Calculated properties

According to LC-ωPBE-D3(BJ)/SMD//B3LYP-D4, HF2⁻ attack on a WO2(OH)-OWO2OH cluster representing WO3 with W–O bond rupture in aqueous medium (6 further explicit waters, etchant at 1 mol/L, a path on which the metal first binds the new group) (remark: this method missed its lab check; the change with temperature is unreliable; the metal has fewer neighbors than in many solids, so may react far more easily than its film; the metal may hold too few waters; ωB97M-V's barriers on metals are below measured ones; forms with a further bridge, which can be much lower, were left out) has a log10(k_Eyring/s⁻¹) per bond at 80 °C with 1 mol/L etchant of 5.1.

According to r2SCAN-D4/SMD//B3LYP-D4, the breaking of the silicon-silicon bond in Si(SiH3)(OH)2-SiH3 (a molecular model of silicon) by HF under aqueous conditions (4 further explicit waters, etchant at 1 mol/L, associative path) (remark: this method missed its lab check; the change with temperature is unreliable) has a log10(k_Eyring/s⁻¹) per bond at 80 °C with 1 mol/L etchant of 1.4.

According to DLPNO-CCSD(T)/CBS//B3LYP-D4 plus ωB97M-V/SMD solvation, Si–Si bond cleavage in the silicon cluster model SiH3-SiH3 by HF in water (2 further explicit waters, etchant at 1 mol/L, associative path) (remark: this method missed its lab check; the change with temperature is unreliable) has a log10(k_Eyring/s⁻¹) per bond at 80 °C with 1 mol/L etchant of -7.9.

At the PBE0-D3(BJ)/SMD//B3LYP-D4 level, the aqueous cleavage of the Si-O bond of Si(GeH3)3-OH (a cluster model of SiGe) by OH⁻ (3 further explicit waters, etchant at 1 mol/L, associative path) (remark: this method missed its lab check; the change with temperature is unreliable) shows a log10(k_Eyring/s⁻¹) per bond at 80 °C with 1 mol/L etchant of 3.4.